orthorhombic Li3IrH6 (Pnma, orthorhombic) by hybrid DFT (HSE06) => calculated band gap 4.2 eV